DFT results

Task: estimate the HSE06 result for tetragonal Bi$_{2}$Cs$_{2}$SrZn in P$\bar{4}$m2.
Answer: E$_{form}$ -0.55 eV per atom